First-principles data

## gas-phase N₂H₄ activation by RhCl₃ through oxidative addition to yield Rh(NH₂)₂Cl₃
transition-state theory with Eckart tunneling on ωB97M-V//ωB97X-D3(BJ) results
remark: this method missed its lab check on rates; a ground state's spin is unsure; spin-contaminated; may be far slower at low pressure; the pair may be trapped as a complex
base-10 logarithm of the high-pressure-limit probability of reaction per collision at 100 °C: -6.9
base-10 logarithm of the high-pressure-limit probability of reaction per collision at 200 °C: -6.6
base-10 logarithm of the high-pressure-limit probability of reaction per collision at 300 °C: -6.3
base-10 logarithm of the high-pressure-limit probability of reaction per collision at 400 °C: -6.0

## the gas-phase oxidative addition Rh(Me-amd)(CO)2 + H2O → RhH(Me-amd)(OH)(CO)2, Me-amd: N,N'-dimethylacetamidinate
transition-state theory with Eckart tunneling on ωB97M-V//ωB97X-D3(BJ) results
remark: this method missed its lab check on rates; may be far slower at low pressure
base-10 logarithm of the high-pressure-limit probability of reaction per collision at 100 °C: -29.1
base-10 logarithm of the high-pressure-limit probability of reaction per collision at 200 °C: -24.0
base-10 logarithm of the high-pressure-limit probability of reaction per collision at 300 °C: -20.5
base-10 logarithm of the high-pressure-limit probability of reaction per collision at 400 °C: -18.1

## the gas-phase oxidative addition Ru(CH2CHCHCH2)(CO)2 + CH3CH2I → Ru(CH2CHCHCH2)(C2H5)I(CO)2
transition-state theory with Eckart tunneling on ωB97M-V//ωB97X-D3(BJ) results
remark: this method missed its lab check on rates; may be far slower at low pressure; backside and radical paths weren't searched
base-10 logarithm of the high-pressure-limit probability of reaction per collision at 100 °C: -15.1
base-10 logarithm of the high-pressure-limit probability of reaction per collision at 200 °C: -13.3
base-10 logarithm of the high-pressure-limit probability of reaction per collision at 300 °C: -12.1
base-10 logarithm of the high-pressure-limit probability of reaction per collision at 400 °C: -11.2

## reaction of RuF₅ with H₂O₂ to form Ru(OOH)F₄ and HF in the gas phase
transition-state theory with Eckart tunneling on ωB97M-V//ωB97X-D3(BJ) (ωB97X-V for some structures) results
remark: this method missed its lab check on rates; overstated, as the saddle lies below the reactants
base-10 logarithm of the high-pressure-limit probability of reaction per collision at 100 °C: -0.1
base-10 logarithm of the high-pressure-limit probability of reaction per collision at 200 °C: -0.5
base-10 logarithm of the high-pressure-limit probability of reaction per collision at 300 °C: -1.0
base-10 logarithm of the high-pressure-limit probability of reaction per collision at 400 °C: -1.4